Computed values

We ran PBEsol ΔSCF on r²SCAN+rVV10 geometries on a C atom (bonded to F and 2 C; one of 2 alike) of intact adsorbed hexafluorobutadiene on adsorbate-free (111) surface of CoSi$_2$ with Si/Co/Si as its top three atomic layers (adsorption density 0.91 nm⁻²) (remark: its lab check passed, but had no case like this; at best metastable, as a reacted form is lower) and found that its core-level C 1s binding energy (from the Fermi level, calibrated to one measured line) is 286.22 eV.
When gaseous GaH2Et is calculated with PBE0-D3(BJ), the dipole moment is 0.79 D, the HOMO energy is -7.52 eV, the computed HOMO-LUMO gap is 6.13 eV, the zero-point energy is 203.1 kJ/mol, the standard entropy at 298 K is 313 J/(mol K) and the harmonic wavenumber of the strongest infrared band is 1953 cm-1.
When Sn$_\text{Cu}$ in cubic Cu$_2$O (Pn-3m) (dopant-favourable growth limit, (Δμ_Sn, Δμ_Cu) = (-2.47, 0) eV with respect to the elements) is calculated with r²SCAN with HSE06 band edges (remark: not converged with the cell's size; not checked against measurements), the formation energy with Fermi level at valence band top (charge +1) is 1.95 eV, the formation energy with Fermi level at valence band top (charge 0) is 3.44 eV, the formation energy with Fermi level at valence band top (charge -1) is 5.37 eV and the formation energy with Fermi level in mid gap is 2.97 eV.
We ran rev-vdW-DF2 on Cl$_2$ on bare θ-phase TaN(0001) terminating in Ta (coverage 1.12 per nm², reacted: split into 2 × Cl (on Ta), 1 Cl-Cl bond opened) (remark: the surface is metastable, as it has a lower form) and found that its shortest bond from adsorbate Cl to surface Ta is 2.48 Å.
We ran ωB97M-V/SMD//B3LYP-D4 on water attack that cleaves the Hf–N bond of the oxidized hafnium nitride surface model Hf(OH)$_3$-NHHf(OH)$_3$ in an aqueous medium (model with 3 extra explicit waters, bond hydrolysis in pure water) (remark: this method missed its lab check; includes the metal's uptake of water; the metal may hold too few waters; forms with a further bridge, which can be much lower, were left out) and found that its electronic energy of the reactant complex relative to the separated reactants is -228.5 kJ/mol, its electronic energy of the transition state relative to the separated reactants (Hf-N breaks) is -165.4 kJ/mol and its electronic energy of the product complex relative to the separated reactants is -266.5 kJ/mol.
When the gas-phase dissociation Ta(NtBu)F2 → Ta(NtBu)F + F is calculated with ωB97M-V//ωB97X-D3(BJ) (remark: not checked against measurements; spin-contaminated), the bond dissociation energy at 0 K is 6.57 eV.
We ran HSE06 ΔSCF on r²SCAN geometries on a metal with a share of the trapped electrons at an O vacancy holding one H (charge -1; with two electrons trapped on metals) in amorphous In-Ga-O with In:Ga = 3:1 (remark: not checked against measurements; a learned potential made the glass; most sites may ionize in a larger cell; most sites are probably less stable than at charge +1) and found that its scatter (1σ) of the core-level Ga 2p binding-energy shift (over 6 sites where that is Ga) is 0.28 eV.
When Ta$_\text{Hf}$ in monoclinic HfO$_2$ (charge 0, spin 1/2, about C1 symmetry, nucleus: O with 1 Ta at 2.14 Å and 3 Hf at 2.17 to 2.27 Å, 2.14 Å from the atom with the most spin) is calculated with DFT-HSE06, the isotropic ¹⁷O hyperfine coupling a is 1.61 MHz, the axial ¹⁷O hyperfine coupling b (A∥ = a + 2b) is -3.90 MHz, the quadrupole coupling eQVzz/h of ¹⁷O is -1.16 MHz, the field-gradient asymmetry η is 0.61, the net spin on the atom (in its Voronoi cell) is 0.039 electrons and the net p spin on the atom (in its PAW sphere) is 0.008 electrons.
When a free-standing (001) slab, 1.7 nm thick, of orthorhombic TiSi$_2$ (Fddd) (a < b < c, 8 atomic layers thick, ordered N adlayer on the top surface at 5.1 atoms/nm²) is calculated with RPBE on rescaled r²SCAN geometries (remark: functionals differ widely on its moments), the largest atomic magnetic moment is 0.00 μB.
We ran ωB97M-V//ωB97X-D3(BJ) on the gas-phase dissociative electron attachment e⁻ + NMe2Pr → (CH3)2NCHCH2CH3⁻ + H (parent molecule: N,N-dimethylpropylamine) (remark: not checked against measurements) and found that its thermochemical threshold energy at 0 K is 4.13 eV.
When the reaction SiH(CH3)3* → Si(CH3)3* + H* on Ru(0001) precovered with 11.8 Si per nm² (1.02 nm² cell) is calculated with harmonic transition-state theory on rev-vdW-DF2 (remark: this method missed its lab check on clean surfaces' barriers; the surface itself rearranges; the layer rearranges into a lower form than its reference; counts from the reactant's rearranged layer; may be too fast, as any rise to the separated fragments isn't counted), the log10 of the forward rate constant in s⁻¹ (200 °C) is 9.2, the log10 of the forward rate constant in s⁻¹ (300 °C) is 9.6 and the log10 of the forward rate constant in s⁻¹ (400 °C) is 9.9.
We ran LAK on tetragonal Lu$_2$Pd$_2$Pb (P4/mbm) (r2SCAN-relaxed structure) and found that its ballistic conductance per area (across the (001) plane) is 0.556 ×10¹⁵ S/m², its ballistic conductance per area (across the (100) plane) is 0.404 ×10¹⁵ S/m², its ballistic conductance per area (across the (110) plane) is 0.395 ×10¹⁵ S/m², its ballistic conductance per area (across the (101) plane) is 0.583 ×10¹⁵ S/m² and its ballistic conductance per area (across the (111) plane) is 0.580 ×10¹⁵ S/m².